Simulation summary

Formula & Symmetry & System & Method & Remark & Result \\
\hline
GaPd$_{2}$SiSr (100) surface & P4/nmm & slab thickness = 6.4 Å & HSE03 & doubtful: it includes the strain energy of another functional's geometry & surface energy 0.9 J/m² \\
MgO$_{4}$V$_{2}$ & P3m1 & manganese substitutional on vanadium (site 6 of 6), substituted fraction x = 1/12 & LDA & - & density of states within about 0.4 eV of the Fermi level 0.698 states/eV per atom; spin polarisation near the Fermi level 65.82 %; net spin moment of the cell 24.01 μB; largest spin moment on one atom 3.735 μB \\
Ca$_{6}$OSn$_{2}$ & P$\bar{3}$m1 & - & PBEsol & - & formation energy -1.1 eV per atom \\
HfN$_{2}$Ti$_{2}$ (100) surface & Immm & slab thickness = 6.2 Å & r2SCAN & - & surface energy 3.0 J/m² \\
MgNi4O8 & R-3m & Se substituting for O (3-fold site), 1 in 16 & vdW-DF2 & not the ground state; doubtful: it includes the strain energy of another functional's geometry & substitution energy 1.6 eV \\
PbO2 & Pnma & (100) surface, 4.1 Å film & PBEsol & - & surface energy 0.5 J/m² \\
Co$_{3}$Si & P6$_{3}$/mmc & chromium substitutional on cobalt, substituted fraction x = 1/18 & mBEEF & doubtful: the cells may be in different spin or electronic states, so their differences needn't come from the stated change & density of states within about 0.4 eV of the Fermi level 0.697 states/eV per atom \\
Cu$_{2}$GaMnSe$_{4}$ & I$\bar{4}$2m & neutral vacancy on the copper sublattice, calculated in a cell of 32 atoms & HSE06 & - & net spin moment of the cell 15 μB; largest spin moment on one atom 4.260 μB \\